Computed values

Compound	Space group	Case	Theory	Remark	Overall reaction energy per atom removed [eV]
solid GaF3	R-3c	etch reaction GaF3(s) + 3 H2O(g) → Ga(OH)3(g) + 3 HF(g)	RPBE//r2SCAN+rVV10	only r2SCAN+rVV10 has a lab check's verdict	1.86
bulk LaCl3	P63/m	etch reaction LaCl3(s) + H2O(g) → LaCl2(OH)(g) + HCl(g)	RPBE//r2SCAN+rVV10	only r2SCAN+rVV10 has a lab check's verdict	2.00
amorphous ZrF4	-	reaction Zr* + 4 F* + 4 Zn(C2H5)2(g) → Zr vacancy + Zr(C2H5)4(g) + 4 ZnF(C2H5)(g) at a top Zr atom (originally bonded to 6 F), 1.39 nm² cell	rev-vdW-DF2//r2SCAN+rVV10	r2SCAN+rVV10 missed its lab check on which materials etch; one site of one small amorphous model	7.41
fluorinated m-HfO2(-111) with 18.3 F/nm²	-	reaction Hf* + 4 F* + Ga(NMe2)3(g) → Hf vacancy + HfF3(NMe2)(g) + GaF(NMe2)2(g) at a top Hf atom (originally bonded to 6 F; already out on the surface, 6.3 Å from its lattice site), in a rebuilt form of the surface, 1.31 nm² cell	r2SCAN+rVV10	this method missed its lab check on which materials etch; the surface has many rebuilt forms, and lower ones may exist; the surface is metastable, as it has a lower form	2.96